First-principles data

Measurements on ScAlO3 (perovskite, Pnma) find a density of 4.28 g/cm³. When ScAlO3 [R3m] is calculated with HSEsol, the calculated minimum direct band gap is 6.33 eV, the ρ is 3.93 g/cm^3 and the energy relative to the most stable decomposition products is 56 meV per atom.
We ran HSE06 on Rb5CuAs2 [#194] and found that its calculated minimum direct band gap is 0.90 eV.
When beta-SeO2 is calculated with HSE06, the calculated minimum direct band gap is 5.45 eV and the calculated band gap with SOC is 5.17 eV.
When KGaTe2 [#15] is calculated with r2SCAN+rVV10, the calculated minimum direct band gap is 1.66 eV.